First-principles data

r2SCAN+rVV10 gives Mo_6 on TiN(111):F, with F in all sites of the next N layer (lowest form found, unreacted with the surface) (remark: this method missed its lab check; rests on an intact structure that is metastable against reacting with the surface; an idealized termination) a binding energy per atom against isolated adatoms (positive if bound) of 2.67 eV, an energy to detach one atom as an isolated adatom of 4.17 eV, an energy per atom relative to the bulk metal of 3.12 eV, a binding energy per atom against free atoms (positive if bound) of 2.87 eV and an energy to split into adsorbed clusters of 3 and 3 atoms of 6.29 eV. ωB97X-D3(BJ) gives WOCl4 + CH3OH → W(CH3O)(OH)Cl4 (addition, gas phase) a Hirshfeld charge on the W in the product of 0.68 e. rev-vdW-DF2 predicts that *CH3N(CH3)CH2CHN(CH3)CH3 → *CH3N(CH3)CH2CN(CH3)CH3 + *H over Co(0001) (remark: this method missed its lab check) has an activation barrier from the adsorbed reactant of 0.42 eV. PBE0-D3(BJ)/SMD//B3LYP-D4 gives Si–C bond cleavage by aqueous F⁻ in the low-k organosilicate cluster model SiF3-CH3 (4 further explicit waters, etchant at 1 mol/L, associative path) (remark: this method missed its lab check; the change with temperature is unreliable) a log10 of the Eyring rate per bond in s⁻¹ (80 °C, 1 mol/L of etchant) of -6.5. optB88-vdW//rev-vdW-DF2 gives the reaction RuOF4(g) + 3 CO(g) → Ru(s) + 2 CF2O(g) + CO2(g) (remark: this method missed its lab check, putting depositions too far uphill) an electronic reaction energy of -5.03 eV, a reaction free energy with each gas at 1 bar (200 °C) of -3.95 eV, a reaction free energy with each gas at 1 bar (300 °C) of -3.76 eV and a reaction free energy with each gas at 1 bar (400 °C) of -3.57 eV. rev-vdW-DF2//r2SCAN+rVV10 predicts that the etch step F2(g) → F (on a further Si) + F (on its neighbour Ge and a further Si), with the surface's Ge-Si parted (the first reaction of F2 near the Si-Ge back bond of (*Ge)(*Si)SiF2; once the site has reacted with 1 F2; Ge in place of one of the site's Si neighbours) on Si(100)-(2×1) passivated with one F per dimer atom (two per dimer) (1.18 nm² cell) (remark: not checked against measurements) has an adsorption energy before reaction (negative if bound) of -0.10 eV and a reaction energy (from the separated reactants to the product) of -5.51 eV. transition-state theory on HSE06-D3(BJ)//r2SCAN+rVV10 predicts that (cyclopentadienyl)tris(dimethylamido)hafnium adsorbed on amorphous Si2N2O surface terminated with 1.7 NH2, 3.4 OH and 3.4 NH groups per nm² (1.18 nm² cell, gas at 10 Pa) (remark: not checked against measurements; one patch of a glass that a learned potential made; the slab has a lower form) has a log10 of the equilibrium fractional coverage by the intact molecule, ignoring reactions (250 °C) of -6.1. r²SCAN gives a water molecule taken up intact or as two OH groups by amorphous InGaZnO4 formed by cooling at 3 kelvin per picosecond (at a site beside a void where it rests at charge 0 as two hydroxyls, with O bonded to Ga at 1.91 Å, Zn at 2.01 Å, Zn at 2.09 Å, and O bonded to Ga at 2.01 Å, In at 2.26 Å, Fermi level at the conduction band minimum, against water vapour) (remark: a learned potential made the glass; not checked against measurements, and a related check on crystals missed; without dispersion; one site in one model) a formation energy (charge 0) of -1.46 eV. transition-state theory on rev-vdW-DF2//r2SCAN+rVV10 gives the reaction Ru(chd)(CO)3 → Ru(chd)(CO)2* + CO (Ru(chd)(CO)3 = tricarbonyl(1,3-cyclohexadiene)ruthenium) at a full inhibitor layer of trimethoxy(propyl)silane (bound by Si(nPr)(OMe)3 + H* → SiC5H13O2* + CH4O; 2.8 per nm²), less one molecule per cell, on amorphous SiO2 with 4.1 OH per nm² (1.45 nm² cell, gas at 10 Pa) (remark: not checked against measurements; an unconfirmed saddle; one patch of a glass that a learned potential made; the slab has a lower form; with estimated vibrations) a Arrhenius activation energy of the reaction from the adsorbed state (250 °C) of 1.65 eV, a log10 of the rate constant of the reaction from the adsorbed state in s⁻¹ (250 °C) of -3.3, a log10 of the reverse rate constant in s⁻¹ (250 °C) of 10.9 and a log10 of the reaction probability per collision (250 °C) of -16.1. r2SCAN-D4/SMD//B3LYP-D4 predicts that the reaction H2O2 + GeH(OH)2(SiH3) → H2O + Ge(OH)3(SiH3) in aqueous solution (undissociated molecules at 1 mol/L in pure water, no explicit solvent) (remark: checked against only a few measurements) has a Gibbs energy of reaction at 25 °C of -381.9 kJ/mol. r²SCAN gives a Zn atom (neighbours O at 1.92, 1.97 and 1.99 Å; H at 1.79 Å; nearest metal Zn at 2.88 Å; 1.79 Å from the defect) at an O vacancy holding one H (charge +1; as H on metal; the missing O was bonded to 1 In and 2 Zn; nearest metals Zn at 1.9 Å, In at 2.1 Å, Zn at 2.4 Å, Zn at 3.0 Å and Zn at 3.0 Å) in amorphous In-Ga-Zn oxide (In:Ga:Zn = 1:3:6) (remark: such values missed their lab check; a learned potential made the glass) a quadrupole coupling C_Q of ⁶⁷Zn of 21.4 MHz and a field-gradient asymmetry η of 0.74. PW6B95-D3(BJ)//ωB97X-D3(BJ) gives the gas-phase reaction MoH2Cp2 + C6H5OH → MoH(OC6H5)Cp2 + H2 (second reactant: a molecular model of a phenolic hydroxyl; surface modeled: an oxidised carbon mask, or a resist) (remark: not checked against measurements) a reaction enthalpy at 298 K of 0.2 kJ/mol. r2SCAN+rVV10//PBE0-D3(BJ) predicts that the gas-phase reaction SiCl2(CH3)2 → C2H6 + SiCl2 (remark: not checked against measurements) has a reaction enthalpy at 298 K of 230.5 kJ/mol. r2SCAN+rVV10//rev-vdW-DF2 gives gaseous AlC9F6H16NO2 in the saturated vapor over solid Al2(C7H10F6NO2)2(Me)4 (C7H10F6NO2 has SMILES COCCNCC([O-])(C(F)(F)F)C(F)(F)F) (molecular crystal, space group P21/c, 2 formula units per primitive cell, hypothetical packing copied from the In analogue) (remark: the same calculation in rev-vdW-DF2 missed its lab check on differences between like compounds; melting and decomposition are ignored) a mole fraction (at the temperature where the vapor pressure is 1 Torr) of 1. rev-vdW-DF2 predicts that loss of one F atom from adsorbed SiHF2 to the surface, forming SiHF* and F*, on Si-terminated NiSi2(111) (remark: not checked against measurements) has a reaction energy (each species adsorbed separately) of 0.11 eV. HSE06 ΔSCF on r2SCAN geometries predicts that a substitutional Ir impurity at the Al site (Ir_Al) in α-alumina (charge 0, atom: O with 3 Al at 1.84 to 2.02 Å and 1 Ir at 2.04 Å, 2.0 Å from the defect) (remark: such values missed their lab check) has a core-level O 1s binding-energy shift (relative to the perfect crystal) of 0.24 eV. ωB97M-V/SMD//B3LYP-D4 predicts that the second transition state in the aqueous cleavage of the Si-H bond of Si(SiH3)(CH3)(OH)-H (a cluster model of silicon with carbon) by HF2⁻ (3 further explicit waters, etchant at 1 mol/L, associative path; at this point: Si-H breaks and H transfer) has a Si-H Wiberg bond order (bond to the leaving group) of 0.40, an intrinsic atomic orbital charge on the central Si of 1.28 e and an intrinsic atomic orbital charge on the leaving H of -0.32 e. rev-vdW-DF2 predicts that CH3CH2CH3 on Al/Rh-terminated RhAl(110) has a C-C bond length within the adsorbate of 1.52 Å. HSE06 on r2SCAN+rVV10 geometries predicts that orthorhombic Pca2_1 Hf0.5Zr0.5O2 with Gd and Ti on 12.5% and 6.25% of the cation sites and compensating V_O on 3.12% of the O sites (stress-free, one quasi-random Hf13Zr13Gd4Ti2O62 cell, uniform polarization reversal with oxygen crossing the cation planes, through Pbcm) (remark: the polar phase is strongly distorted; 4f levels left out) has a calculated band gap (at the transition state) of 4.65 eV. HSE06 on r2SCAN+rVV10 geometries gives a Pca2_1 HfO2 (110) slab in vacuum (6 cation layers) (polar axis c, bare) (remark: not checked against measurements) a surface energy (mean of both faces) of 1.65 J/m2, an energy relative to the bulk monoclinic (P21/c) phase of 698.1 meV per cation, an energy of the crystal that it was cut from relative to the bulk monoclinic (P21/c) phase of 72.4 meV per cation and a magnitude of the difference between its faces' vacuum levels of 0.00 eV. LAK on r2SCAN geometries gives a Ga atom (bonded to 5 O; 3.87 Å from the defect) at interstitial H (charge +1; as a hydroxyl; nearest metals Zn at 2.4 Å, Ga at 2.6 Å, Ga at 2.6 Å, Zn at 2.8 Å and Zn at 2.8 Å) in amorphous GaZnO_x (Ga/Zn = 5/1) (remark: such values missed their lab check; a learned potential made the glass) a quadrupole coupling C_Q of ⁷¹Ga of 21.4 MHz. ωB97M-V//ωB97X-D3(BJ) predicts that gas-phase elimination of atomic bromine from PCl2Br⁺ yielding PCl2⁺ (remark: not checked against measurements) has a dissociation energy at 0 K of 1.44 eV. r²SCAN gives an O atom (bonded to 3 Ga; 3.01 Å from the defect) at interstitial H (charge +1; as a hydroxyl; nearest metals Zn at 2.3 Å, Ga at 2.4 Å, Zn at 2.6 Å, Zn at 2.8 Å and Ga at 3.1 Å) in amorphous GaZnO_x (Ga/Zn = 2/1) (remark: not checked against measurements; a learned potential made the glass; without the cell's charged background, about 0.2 eV higher per unit of positive charge; with the core hole its sign may differ) an initial-state O 1s binding-energy shift (relative to its element's mean in the defect-free film) of 0.39 eV and an initial-state O 1s binding-energy shift (relative to the same atom without the defect) of 0.08 eV. r²SCAN predicts that vacancy-mediated migration of Ag in TiC (titanium carbide) (Fm-3m, no. 225) (on Ti's site, paired with a vacancy of Ti, rich limits set by the pure elements or spontaneous vacancies, ignoring other compounds) (remark: this method missed its lab check; a lower path may be missing; diffusion in real samples may be far faster) has an activation energy of diffusion with equilibrium vacancies (Ti-rich) of 8.86 eV and an activation energy of diffusion with equilibrium vacancies (C-rich) of 8.06 eV.